Simulation summary

With PBEsol, we obtain for Au₂CdGeSe₂S₂ in #1 a transverse speed of sound in a polycrystal of 1.328 km/s and an elastic Debye temperature of 153.7 K.

With Stillinger-Weber (force field), we obtain for Cd₅HgSe₂Te₄ in #5 a transverse speed of sound in a polycrystal of 1.850 km/s and an elastic Debye temperature of 194.2 K.

Calculations on Zr₂Ti₂PdPt₃Si₄ in #42 with PET-OMat-S (machine-learned potential) yield a transverse speed of sound in a polycrystal of 2.849 km/s and an elastic Debye temperature of 361.3 K.

With PET-OMAD-S (machine-learned potential), we obtain for Mg₄TaNbN₆ in #5 a transverse speed of sound in a polycrystal of 3.705 km/s and an elastic Debye temperature of 534.7 K.

With PBEsol, we obtain for Mg₃CdZn₂Se₆ in #1 a transverse speed of sound in a polycrystal of 2.054 km/s, an elastic Debye temperature of 234.6 K and a hole mass (harmonic mean over directions) of 0.337 m_e.

Calculations on Y6ZnAg in I4/mmm with MACE-MPA-0 (machine-learned potential) yield a transverse speed of sound in a polycrystal of 2.111 km/s and an elastic Debye temperature of 229.8 K.

Calculations on CsRbAu2Br2F4 in Cm with r2SCAN (remark: doubtful: it relaxed to a cell whose proportions differ from the given one's by over 8%) yield a transverse speed of sound in a polycrystal of 0.854 km/s and an elastic Debye temperature of 94.78 K.

With r2SCAN, we obtain for BaSrSc₂Te₆ in #8 a transverse speed of sound in a polycrystal of 1.612 km/s and an elastic Debye temperature of 159.7 K.

Calculations on AlBiSe₂ in #15 with PBEsol yield a transverse speed of sound in a polycrystal of 1.780 km/s and an elastic Debye temperature of 204.7 K.

With PBEsol, we obtain for Fe₃PbSi₂ in #187 a transverse speed of sound in a polycrystal of 2.455 km/s and an elastic Debye temperature of 335.3 K.

Calculations on ZnGaAlS₂O₂ in #5 with SevenNet-0 (machine-learned potential) yield a transverse speed of sound in a polycrystal of 2.807 km/s and an elastic Debye temperature of 361.2 K.

Calculations on Ba2SrIn2P4 in C2/m with PBEsol yield a transverse speed of sound in a polycrystal of 2.245 km/s and an elastic Debye temperature of 247.4 K.

With vdW-DF2, we obtain for RhSc2AlS6 in R-3 a transverse speed of sound in a polycrystal of 3.240 km/s and an elastic Debye temperature of 392.8 K.

Calculations on Na3LuBrCl5 in P1 with HSE06 yield a transverse speed of sound in a polycrystal of 1.796 km/s and an elastic Debye temperature of 198.0 K.

Calculations on YGa3O6 in R3 with PBEsol yield a transverse speed of sound in a polycrystal of 3.390 km/s and an elastic Debye temperature of 513.6 K.

Calculations on Li₃MgSc₄Pt₄ in #2 with PET-MAD-S 1.6 (machine-learned potential) yield a transverse speed of sound in a polycrystal of 2.101 km/s and an elastic Debye temperature of 270.4 K.

With r2SCAN, we obtain for GaAlAsSb in #25 a transverse speed of sound in a polycrystal of 2.869 km/s and an elastic Debye temperature of 320.1 K.

Calculations on CsRb₂KAu₂Bi₂ in #6 with MACE-MPA-0+D3(BJ) (machine-learned potential) yield a transverse speed of sound in a polycrystal of 1.022 km/s and an elastic Debye temperature of 101.8 K.

With r2SCAN, we obtain for MnFe₂Pd₃ in #123 (remark: not the ground state) a transverse speed of sound in a polycrystal of 2.639 km/s and an elastic Debye temperature of 363.9 K.

Calculations on LuTiNO₂ in #24 with HISS yield a transverse speed of sound in a polycrystal of 3.663 km/s and an elastic Debye temperature of 545.9 K.

Calculations on Ir₁₀CoNi in #139 with PET-OMat-S (machine-learned potential) yield a transverse speed of sound in a polycrystal of 3.034 km/s and an elastic Debye temperature of 416.2 K.

Calculations on Ba₆Sr₂CaZn₃ in #35 with PET-OMAD-S (machine-learned potential) yield a transverse speed of sound in a polycrystal of 1.574 km/s and an elastic Debye temperature of 149.3 K.

With PET-OMat-S (machine-learned potential), we obtain for Cu3AgGe2Se2Te4 in P1 a transverse speed of sound in a polycrystal of 1.625 km/s and an elastic Debye temperature of 181.9 K.

Calculations on CuHg₂GaTe₃S in #1 with PBEsol yield a transverse speed of sound in a polycrystal of 1.672 km/s and an elastic Debye temperature of 184.1 K.

With PBEsol, we obtain for Al₄PAsSb₂ in #156 a transverse speed of sound in a polycrystal of 2.950 km/s and an elastic Debye temperature of 333.7 K.

Calculations on Ca₂Mn₃AgGe₄ in #21 with SevenNet-l3i5 (machine-learned potential) yield a transverse speed of sound in a polycrystal of 2.232 km/s and an elastic Debye temperature of 279.5 K.

With PBEsol, we obtain for Ta₂W₃Mn in #166 a transverse speed of sound in a polycrystal of 2.235 km/s and an elastic Debye temperature of 297.3 K.

With EAM (force field), we obtain for CoPd₃Ni₈ in #12 a transverse speed of sound in a polycrystal of 2.462 km/s and an elastic Debye temperature of 358.8 K.

Calculations on HfTiSi2O8 in I-4m2 with PET-OMAD-S (machine-learned potential) yield a transverse speed of sound in a polycrystal of 4.389 km/s and an elastic Debye temperature of 672.2 K.

With MACE-MPA-0 (machine-learned potential), we obtain for Li2AcAlTeSe2S in P1 a transverse speed of sound in a polycrystal of 1.967 km/s and an elastic Debye temperature of 223.9 K.

Calculations on Lu4Pt4AlGa in C2/m with MACE-MPA-0 (machine-learned potential) yield a transverse speed of sound in a polycrystal of 1.717 km/s and an elastic Debye temperature of 211.9 K.

Calculations on Cu₂InAlO₄ in #10 with PBEsol yield a transverse speed of sound in a polycrystal of 3.050 km/s and an elastic Debye temperature of 448.7 K.